Simulation summary

| Crystal | Symmetry | System | Theory | Remark | Result |
|---|---|---|---|---|---|
| Nb3Co2Cu | P-3m1 | - | PBEsol | - | density of states within about 0.2 eV of the Fermi energy 0.836 states/eV per atom; Voigt–Reuss–Hill shear modulus 54.59 GPa; polycrystalline Young's modulus (Hill) 150.2 GPa; stiffness matrix element C11 313.8 GPa; stiffness matrix element C12 155.1 GPa; stiffness matrix element C13 134.8 GPa |
| Ir-Cu-Al compound IrCuAl₂ | P6₃mc | - | LDA | - | volume per atom 14 Å3/atom |
| BaCO3 | R3m | -1% biaxial strain in the (0001) plane | HSEsol | - | computed direct gap Eg,dir 6.434 eV; elastic strain energy 1.086 meV per atom; average in-plane stress (tensile positive) -1.108 GPa |
| Pt-Al compound Pt₃Al | Pm3̄m | - | PET-OMAD-S (machine-learned potential) | without LO-TO splitting | highest-frequency Γ mode without LO–TO splitting 214 cm-1 |
| Pt-Cu-Al compound PtCuAl₆ | P4/mmm | - | MACE-MPA-0 (machine-learned potential) | - | Voigt–Reuss–Hill shear modulus 22.37 GPa; polycrystalline Young's modulus (Hill) 62.95 GPa; stiffness matrix element C11 142.7 GPa; stiffness matrix element C12 110.1 GPa; stiffness matrix element C13 86.35 GPa; stiffness matrix element C33 167.4 GPa |
| GaAl₂P₃ (gallium aluminum phosphide) | I4̄m2 | -1% biaxial strain in the (001) plane | PBEsol | - | frequency of the lowest Γ-point optical mode (negative values denote imaginary frequencies) 106.4 cm-1; average lattice thermal conductivity at room temperature 39.83 W/m·K; 300 K lattice thermal conductivity (LTC) transverse to the c axis 44.07 W/m·K; average κL at room temperature (isotopically pure) 40.65 W/m·K |
| Hf-Pd-Ag compound Hf₂PdAg | P4/mmm | - | OFR2 | doubtful | density of states within about 0.2 eV of the Fermi energy 1.018 states/eV per atom; average electron speed at the Fermi level 3.436 10⁵ m/s |
| Mn8B3C | P422 | - | PBEsol | doubtful: the cell and its end members may not have kept one structure | E_mix (ref. Mn₂B and Mn₂C, both I4/mcm) 4.828 meV per atom |
| GaInNAs | Pm | - | PBEsol | - | unit-cell parameter a 6.490 Å; cell length b 3.677 Å; lattice constant c 6.698 Å; density 6.032 g/cm^3; mean nearest-neighbor separation 2.165 Å; conventional unit-cell parameter β 109.6 deg |
| H6O2ICl | R3m | - | HSE06+D3 | doubtful: two programs disagree under rVV10 | lattice constant c 20.40 Å |
| Zr-Mo-Al-Ga compound Zr₄Mo₄Al₃Ga | Amm2 | +2.4% biaxial strain in the (001) plane | r²SCAN+SOC | - | density of states within about 0.4 eV of the Fermi energy 0.523 states/eV per atom; average in-plane stress (tensile positive) 6.739 GPa |
| Al₅AsSb₄ | Cm | - | HSE06 | - | effective mass of electrons 0.33 mₑ |
| Cu2ZnGeTe4 | I-42m | - | HISS | - | computed direct gap Eg,dir 0.942 eV |
| Sr4SSe3 | P4/mmm | - | HSE06 | - | computed bandgap 3.1 eV |
| Rb₂CsAt₃ | P3̄m1 | -0.5% biaxial strain in the (0001) plane | rSCAN | - | elastic strain energy 0.101 meV per atom; average in-plane stress (tensile positive) -0.055 GPa |
| Rb₂AuCl (rubidium gold chloride) | Cmcm | - | PBEsol | - | Voigt–Reuss–Hill shear modulus 7.72 GPa; polycrystalline Young's modulus (Hill) 19.80 GPa; polycrystalline Poisson's ratio ν (Hill average) 0.283; polycrystalline longitudinal sound velocity 2.322 km s⁻¹; transverse acoustic velocity vT in polycrystalline form 1.278 km s⁻¹ |
| Cr-Mn-Al compound Cr₂Mn₃Al | P4/mmm | -1.5% biaxial strain in the (001) plane | r2SCAN | - | frequency of the lowest Γ-point optical mode (negative values denote imaginary frequencies) 140.5 cm-1 |
| LaBiAl₂O₆ (lanthanum bismuth aluminum oxide) | Imm2 | -1.5% uniaxial strain along [100] | r2SCAN | without LO-TO splitting | highest-frequency Γ mode without LO–TO splitting 772 cm-1 |
| KSbTe₂ | R3̄m | - | PET-OMat-S (machine-learned potential) | - | stiffness matrix element C44 16.49 GPa; polycrystalline Poisson's ratio ν (Hill average) 0.259; polycrystalline longitudinal sound velocity 3.114 km s⁻¹; transverse acoustic velocity vT in polycrystalline form 1.776 km s⁻¹; elastic Debye temperature θD 176.9 K |
| InHfSb | P4/nmm | - | LDA | - | density of states within about 0.2 eV of the Fermi energy 0.360 states/eV per atom |
| TiNbRu | I4mm | - | PET-MAD-S 1.6 (machine-learned potential) | - | volume per atom 16 Å3/atom |
| CdK₂SiTe₄ | I4̄2m | - | WC | doubtful | reciprocal of the direction-averaged inverse hole effective mass 0.640 mₑ |
| GaCsPH | P3m1 | - | LDA | - | frequency of the lowest Γ-point optical mode (negative values denote imaginary frequencies) 76.10 cm-1; one-third of the trace of the high-frequency dielectric tensor 7.471; mean long-wavelength refractive index 2.733 |
| PbZn4Se3Te2 | R3m | - | HISS | - | computed bandgap 0.5 eV |
| Y-Ni-Cu compound YNi₃Cu₂ | P6/mmm | - | r²SCAN+rVV10 | - | E_form -0.3 eV atom⁻¹ |
| In₃AsS₂ | Immm | - | PBEsol | - | volume per atom 22 Å3/atom |
| KIrS₂ (potassium iridium sulfide) | P3̄m1 | - | r2SCAN | - | E_form -0.9 eV atom⁻¹ |
| Bi₂S₃ (bismuth sulfide) | R3̄c | -0.8% uniaxial strain along [0001] | PBEsol | - | frequency of the lowest Γ-point optical mode (negative values denote imaginary frequencies) 45.81 cm-1 |
| AgBC₄N₄ (silver tetracyanoborate) | P4̄3m | -2% uniaxial strain along [001] | r2SCAN | - | elastic strain energy 0.111 meV per atom; σ (uniaxial, tension positive) -0.093 GPa |
| Y₃GaSe₂ (yttrium gallium selenide) | Immm | +1% biaxial strain in the (001) plane | HSE06 | - | volume per atom 25 Å3/atom |
| Ta-V-W compound TaVW₂ | Imm2 | on the lattice of TaNbW2 | r2SCAN | - | mean nearest-neighbor separation 2.762 Å; mean distance between the vanadium site and the 14 closest atoms 2.983 Å |
| VTaHf₂S₄Se₄ | C2/m | - | optB86b-vdW | - | net spin moment 0.2 μ_B/atom |